Ge by PBEsol on HSE06 bands+SOC => electron mobility averaged over all directions at room temperature 3287 cm²/Vs, isotropically averaged hole mobility (T = 300 K) 1828 cm²/Vs [lab value: electron mobility 3900 cm²/(V s) (low field), hole mobility 0.19 m²/(V s) (diamond cubic, 298 K)]
w-BN by PBEsol on HSE06 bands+SOC => electron mobility averaged over all directions at room temperature 2502 cm²/Vs, basal-plane electron mobility at room temperature 2288 cm²/Vs, electron mobility parallel to c at room temperature 2929 cm²/Vs, isotropically averaged hole mobility (T = 300 K) 490.0 cm²/Vs, 300 K ab-plane hole mobility μ<sub>h</sub> 552.7 cm²/Vs, c-axis μ<sub>p</sub> at room temperature 364.6 cm²/Vs [lab value: BN (cubic, F-43m): electron mobility 200 cm²/(V s) (300 K), hole mobility 500 cm²/(V s) (300 K), hole mobility 500 cm²/(V s) (300 K, p-type, acceptor concentration 5e18 cm-3); BN (zincblende, F-43m): electron mobility 200 cm²/(V s) (n-type, highest achieved, donor density 6e16 cm-3)]
trigonal ordered In<sub>0.5</sub>Al<sub>0.5</sub>N [P3m1, trigonal] by PBEsol on HSE06 bands+SOC => electron mobility averaged over all directions at room temperature 910.4 cm²/Vs, basal-plane electron mobility at room temperature 874.3 cm²/Vs, electron mobility parallel to c at room temperature 982.7 cm²/Vs, mean mobility of electrons parallel to the strained plane at room temperature 928.5 cm²/Vs, electron mobility perpendicular to the strained plane at room temperature 874.3 cm²/Vs, isotropically averaged hole mobility (T = 300 K) 34.55 cm²/Vs
BaS3 [P-421m], -2% biaxial strain in the (110) plane by PBEsol on HSE06 bands+SOC => electron mobility averaged over all directions at room temperature 28.37 cm²/Vs, mean mobility of electrons parallel to the strained plane at room temperature 19.55 cm²/Vs, electron mobility perpendicular to the strained plane at room temperature 46.01 cm²/Vs